binary-encounter-Bethe (BEB) theory on Hartree-Fock orbitals with an ωB97M-V threshold predicts that gaseous BMe(NMe2) (name: (dimethylamido)(methyl)boron) (remark: not checked against measurements) has a total cross section for ionization by electron impact at 8 eV of 0.215 Å², a total cross section for ionization by electron impact at 10 eV of 0.575 Å², a total cross section for ionization by electron impact at 12 eV of 1.05 Å², a total cross section for ionization by electron impact at 15 eV of 1.90 Å², a total cross section for ionization by electron impact at 20 eV of 4.57 Å² and a total cross section for ionization by electron impact at 30 eV of 8.59 Å².
binary-encounter-Bethe (BEB) theory on Hartree-Fock orbitals with an ωB97M-V threshold predicts that gaseous InMe(SMe) (name: (methanethiolato)(methyl)indium) (remark: not checked against measurements) has a total cross section for ionization by electron impact at 8 eV of 0.144 Å², a total cross section for ionization by electron impact at 10 eV of 0.743 Å², a total cross section for ionization by electron impact at 12 eV of 1.81 Å², a total cross section for ionization by electron impact at 15 eV of 3.52 Å², a total cross section for ionization by electron impact at 20 eV of 6.70 Å² and a total cross section for ionization by electron impact at 30 eV of 10.7 Å².
binary-encounter-Bethe (BEB) theory on Hartree-Fock orbitals with an ωB97M-V threshold gives gaseous TiCp(OH) (name: (cyclopentadienyl)(hydroxo)titanium) (remark: not checked against measurements; Hartree-Fock's electronic state may differ from DFT's) a total cross section for ionization by electron impact at 8 eV of 0.208 Å², a total cross section for ionization by electron impact at 10 eV of 0.732 Å², a total cross section for ionization by electron impact at 12 eV of 1.65 Å², a total cross section for ionization by electron impact at 15 eV of 3.23 Å², a total cross section for ionization by electron impact at 20 eV of 6.48 Å² and a total cross section for ionization by electron impact at 30 eV of 11.3 Å².
binary-encounter-Bethe (BEB) theory on Hartree-Fock orbitals with an ωB97M-V threshold gives gaseous ScCp3 (name: tris(cyclopentadienyl)scandium) (remark: not checked against measurements; Hartree-Fock's electronic state may differ from DFT's) a total cross section for ionization by electron impact at 8 eV of 0.318 Å², a total cross section for ionization by electron impact at 10 eV of 1.79 Å², a total cross section for ionization by electron impact at 12 eV of 4.09 Å², a total cross section for ionization by electron impact at 15 eV of 7.40 Å², a total cross section for ionization by electron impact at 20 eV of 14.6 Å² and a total cross section for ionization by electron impact at 30 eV of 25.5 Å².
binary-encounter-Bethe (BEB) theory on Hartree-Fock orbitals with an ωB97M-V threshold predicts that gaseous MoCl(NCMe) (name: (acetonitrile)chloromolybdenum) (remark: not checked against measurements; Hartree-Fock's electronic state may differ from DFT's; a ground state's spin is unsure) has a total cross section for ionization by electron impact at 8 eV of 0.189 Å², a total cross section for ionization by electron impact at 10 eV of 0.829 Å², a total cross section for ionization by electron impact at 12 eV of 2.09 Å², a total cross section for ionization by electron impact at 15 eV of 4.22 Å², a total cross section for ionization by electron impact at 20 eV of 7.38 Å² and a total cross section for ionization by electron impact at 30 eV of 11.7 Å².
binary-encounter-Bethe (BEB) theory on Hartree-Fock orbitals with an ωB97M-V threshold gives gaseous SiMe2(NHMe) (name: dimethyl(methylamido)silicon) (remark: not checked against measurements) a total cross section for ionization by electron impact at 8 eV of 0.341 Å², a total cross section for ionization by electron impact at 10 eV of 0.757 Å², a total cross section for ionization by electron impact at 12 eV of 1.27 Å², a total cross section for ionization by electron impact at 15 eV of 2.46 Å², a total cross section for ionization by electron impact at 20 eV of 5.68 Å² and a total cross section for ionization by electron impact at 30 eV of 10.3 Å².
binary-encounter-Bethe (BEB) theory on Hartree-Fock orbitals with an ωB97M-V threshold gives gaseous Ir(MeCp)2 (name: bis(methylcyclopentadienyl)iridium) (remark: not checked against measurements; Hartree-Fock's electronic state may differ from DFT's) a total cross section for ionization by electron impact at 8 eV of 1.07 Å², a total cross section for ionization by electron impact at 10 eV of 2.17 Å², a total cross section for ionization by electron impact at 12 eV of 4.13 Å², a total cross section for ionization by electron impact at 15 eV of 7.33 Å², a total cross section for ionization by electron impact at 20 eV of 14.1 Å² and a total cross section for ionization by electron impact at 30 eV of 24.2 Å².
binary-encounter-Bethe (BEB) theory on Hartree-Fock orbitals with an ωB97M-V threshold gives gaseous BH2(OH2) (name: aquadihydridoboron) (remark: not checked against measurements) a total cross section for ionization by electron impact at 8 eV of 0.326 Å², a total cross section for ionization by electron impact at 10 eV of 0.753 Å², a total cross section for ionization by electron impact at 12 eV of 1.09 Å², a total cross section for ionization by electron impact at 15 eV of 1.72 Å², a total cross section for ionization by electron impact at 20 eV of 2.79 Å² and a total cross section for ionization by electron impact at 30 eV of 4.36 Å².
binary-encounter-Bethe (BEB) theory on Hartree-Fock orbitals with an ωB97M-V threshold predicts that gaseous InMe(hfac) (name: (hexafluoroacetylacetonato)(methyl)indium) (remark: not checked against measurements) has a total cross section for ionization by electron impact at 8 eV of 0.0170 Å², a total cross section for ionization by electron impact at 10 eV of 0.295 Å², a total cross section for ionization by electron impact at 12 eV of 0.766 Å², a total cross section for ionization by electron impact at 15 eV of 1.75 Å², a total cross section for ionization by electron impact at 20 eV of 4.34 Å² and a total cross section for ionization by electron impact at 30 eV of 10.4 Å².
binary-encounter-Bethe (BEB) theory on Hartree-Fock orbitals with an ωB97M-V threshold gives gaseous RuCp(allyl) (name: (allyl)(cyclopentadienyl)ruthenium) (remark: not checked against measurements; Hartree-Fock's electronic state may differ from DFT's) a total cross section for ionization by electron impact at 8 eV of 0.298 Å², a total cross section for ionization by electron impact at 10 eV of 0.989 Å², a total cross section for ionization by electron impact at 12 eV of 2.48 Å², a total cross section for ionization by electron impact at 15 eV of 4.98 Å², a total cross section for ionization by electron impact at 20 eV of 9.88 Å² and a total cross section for ionization by electron impact at 30 eV of 17.1 Å².
binary-encounter-Bethe (BEB) theory on Hartree-Fock orbitals with an ωB97M-V threshold predicts that gaseous Ni(CO) (name: carbonylnickel) (remark: not checked against measurements; its ionization threshold is unsure; Hartree-Fock's electronic state may differ from DFT's) has a total cross section for ionization by electron impact at 8 eV of 0.0348 Å², a total cross section for ionization by electron impact at 10 eV of 0.186 Å², a total cross section for ionization by electron impact at 12 eV of 0.536 Å², a total cross section for ionization by electron impact at 15 eV of 1.08 Å², a total cross section for ionization by electron impact at 20 eV of 2.07 Å² and a total cross section for ionization by electron impact at 30 eV of 3.82 Å².
binary-encounter-Bethe (BEB) theory on Hartree-Fock orbitals with an ωB97M-V threshold gives gaseous In(NMe2)2 (name: bis(dimethylamido)indium) (remark: not checked against measurements; its ionization threshold is unsure) a total cross section for ionization by electron impact at 8 eV of 0.134 Å², a total cross section for ionization by electron impact at 10 eV of 0.757 Å², a total cross section for ionization by electron impact at 12 eV of 1.69 Å², a total cross section for ionization by electron impact at 15 eV of 3.44 Å², a total cross section for ionization by electron impact at 20 eV of 7.49 Å² and a total cross section for ionization by electron impact at 30 eV of 13.5 Å².
binary-encounter-Bethe (BEB) theory on Hartree-Fock orbitals with an ωB97M-V threshold predicts that gaseous Si(SiMe3)Cl2 (name: dichloro(trimethylsilyl)silicon) (remark: not checked against measurements) has a total cross section for ionization by electron impact at 8 eV of 0.0823 Å², a total cross section for ionization by electron impact at 10 eV of 0.443 Å², a total cross section for ionization by electron impact at 12 eV of 0.878 Å², a total cross section for ionization by electron impact at 15 eV of 2.81 Å², a total cross section for ionization by electron impact at 20 eV of 7.86 Å² and a total cross section for ionization by electron impact at 30 eV of 14.8 Å².
binary-encounter-Bethe (BEB) theory on Hartree-Fock orbitals with an ωB97M-V threshold predicts that gaseous B(OH2) (name: aquaboron) (remark: not checked against measurements) has a total cross section for ionization by electron impact at 8 eV of 0.435 Å², a total cross section for ionization by electron impact at 10 eV of 0.986 Å², a total cross section for ionization by electron impact at 12 eV of 1.58 Å², a total cross section for ionization by electron impact at 15 eV of 2.35 Å², a total cross section for ionization by electron impact at 20 eV of 3.26 Å² and a total cross section for ionization by electron impact at 30 eV of 4.50 Å².
binary-encounter-Bethe (BEB) theory on Hartree-Fock orbitals with an ωB97M-V threshold predicts that gaseous SiH(NEt2)2 (name: bis(diethylamido)hydridosilicon) (remark: not checked against measurements) has a total cross section for ionization by electron impact at 8 eV of 0.331 Å², a total cross section for ionization by electron impact at 10 eV of 0.820 Å², a total cross section for ionization by electron impact at 12 eV of 1.60 Å², a total cross section for ionization by electron impact at 15 eV of 3.77 Å², a total cross section for ionization by electron impact at 20 eV of 9.92 Å² and a total cross section for ionization by electron impact at 30 eV of 19.4 Å².
binary-encounter-Bethe (BEB) theory on Hartree-Fock orbitals with an ωB97M-V threshold gives gaseous Au(NH3) (name: amminegold) (remark: not checked against measurements; Hartree-Fock's electronic state may differ from DFT's) a total cross section for ionization by electron impact at 8 eV of 0.298 Å², a total cross section for ionization by electron impact at 10 eV of 0.776 Å², a total cross section for ionization by electron impact at 12 eV of 1.43 Å², a total cross section for ionization by electron impact at 15 eV of 2.82 Å², a total cross section for ionization by electron impact at 20 eV of 4.82 Å² and a total cross section for ionization by electron impact at 30 eV of 7.53 Å².
binary-encounter-Bethe (BEB) theory on Hartree-Fock orbitals with an ωB97M-V threshold gives gaseous WMe3 (name: trimethyltungsten) (remark: not checked against measurements; Hartree-Fock's electronic state may differ from DFT's) a total cross section for ionization by electron impact at 8 eV of 0.119 Å², a total cross section for ionization by electron impact at 10 eV of 0.498 Å², a total cross section for ionization by electron impact at 12 eV of 1.22 Å², a total cross section for ionization by electron impact at 15 eV of 2.87 Å², a total cross section for ionization by electron impact at 20 eV of 6.54 Å² and a total cross section for ionization by electron impact at 30 eV of 11.2 Å².
binary-encounter-Bethe (BEB) theory on Hartree-Fock orbitals with an ωB97M-V threshold gives gaseous Ta(O)Me (name: methyloxotantalum) (remark: not checked against measurements; Hartree-Fock's electronic state may differ from DFT's; spin-contaminated) a total cross section for ionization by electron impact at 8 eV of 0.162 Å², a total cross section for ionization by electron impact at 10 eV of 0.794 Å², a total cross section for ionization by electron impact at 12 eV of 1.35 Å², a total cross section for ionization by electron impact at 15 eV of 2.46 Å², a total cross section for ionization by electron impact at 20 eV of 4.63 Å² and a total cross section for ionization by electron impact at 30 eV of 7.32 Å².
binary-encounter-Bethe (BEB) theory on Hartree-Fock orbitals with an ωB97M-V threshold predicts that gaseous RuMe2 (name: dimethylruthenium) (remark: not checked against measurements; Hartree-Fock's electronic state may differ from DFT's) has a total cross section for ionization by electron impact at 8 eV of 0.0707 Å², a total cross section for ionization by electron impact at 10 eV of 0.407 Å², a total cross section for ionization by electron impact at 12 eV of 1.10 Å², a total cross section for ionization by electron impact at 15 eV of 2.58 Å², a total cross section for ionization by electron impact at 20 eV of 5.48 Å² and a total cross section for ionization by electron impact at 30 eV of 9.14 Å².
binary-encounter-Bethe (BEB) theory on Hartree-Fock orbitals with an ωB97M-V threshold predicts that gaseous GaMe(OH2) (name: aqua(methyl)gallium) (remark: not checked against measurements) has a total cross section for ionization by electron impact at 8 eV of 0.237 Å², a total cross section for ionization by electron impact at 10 eV of 0.925 Å², a total cross section for ionization by electron impact at 12 eV of 1.51 Å², a total cross section for ionization by electron impact at 15 eV of 2.50 Å², a total cross section for ionization by electron impact at 20 eV of 4.39 Å² and a total cross section for ionization by electron impact at 30 eV of 6.89 Å².
binary-encounter-Bethe (BEB) theory on Hartree-Fock orbitals with an ωB97M-V threshold predicts that gaseous Ru(C6H6) (name: (benzene)ruthenium) (remark: not checked against measurements; Hartree-Fock's electronic state may differ from DFT's) has a total cross section for ionization by electron impact at 8 eV of 0.705 Å², a total cross section for ionization by electron impact at 10 eV of 1.86 Å², a total cross section for ionization by electron impact at 12 eV of 3.30 Å², a total cross section for ionization by electron impact at 15 eV of 5.67 Å², a total cross section for ionization by electron impact at 20 eV of 9.63 Å² and a total cross section for ionization by electron impact at 30 eV of 15.2 Å².
binary-encounter-Bethe (BEB) theory on Hartree-Fock orbitals with an ωB97M-V threshold predicts that gaseous Ta(NtBu)(NMe2)2 (name: (tert-butylimido)bis(dimethylamido)tantalum) (remark: not checked against measurements; Hartree-Fock's electronic state may differ from DFT's) has a total cross section for ionization by electron impact at 8 eV of 0.324 Å², a total cross section for ionization by electron impact at 10 eV of 1.00 Å², a total cross section for ionization by electron impact at 12 eV of 2.38 Å², a total cross section for ionization by electron impact at 15 eV of 5.23 Å², a total cross section for ionization by electron impact at 20 eV of 12.2 Å² and a total cross section for ionization by electron impact at 30 eV of 22.5 Å².
binary-encounter-Bethe (BEB) theory on Hartree-Fock orbitals with an ωB97M-V threshold gives gaseous ZnEt(NHtBu) (name: (tert-butylamido)(ethyl)zinc) (remark: not checked against measurements) a total cross section for ionization by electron impact at 8 eV of 0.0332 Å², a total cross section for ionization by electron impact at 10 eV of 0.417 Å², a total cross section for ionization by electron impact at 12 eV of 1.04 Å², a total cross section for ionization by electron impact at 15 eV of 2.80 Å², a total cross section for ionization by electron impact at 20 eV of 7.34 Å² and a total cross section for ionization by electron impact at 30 eV of 14.1 Å².
binary-encounter-Bethe (BEB) theory on Hartree-Fock orbitals with an ωB97M-V threshold predicts that gaseous Ta(NMe2) (name: (dimethylamido)tantalum) (remark: not checked against measurements; its ionization threshold is unsure; Hartree-Fock's electronic state may differ from DFT's) has a total cross section for ionization by electron impact at 8 eV of 0.486 Å², a total cross section for ionization by electron impact at 10 eV of 1.75 Å², a total cross section for ionization by electron impact at 12 eV of 3.10 Å², a total cross section for ionization by electron impact at 15 eV of 4.85 Å², a total cross section for ionization by electron impact at 20 eV of 7.71 Å² and a total cross section for ionization by electron impact at 30 eV of 11.4 Å².